Simulation summary

formula & space group & method & remark & highest optical phonon frequency at Γ [cm⁻¹] \\
\hline
monoclinic CuAuNa$_2$Se$_2$ & C2/m, no. 12 & DFT (PBEsol) & without LO-TO splitting & 327 \\